First-principles data

According to DFT (PBE), rhombohedral Li4Zn2PbSn (R-3m) has a crystallographic density Dx of 5.656 g/cm^3, an average nearest-neighbor distance ⟨dNN⟩ of 2.805 Å, a lattice parameter along the a axis of 4.649 Å, a cell length c of 22.80 Å and a mean distance d_avg of the 14 nearest atoms from the Zn site of 3.037 Å. According to HSEsol, tetragonal InGaTe2 (I4/mcm) (optimized at 4 GPa from an initial I4/mcm cell) has a theoretical E_gap of 0.00 eV.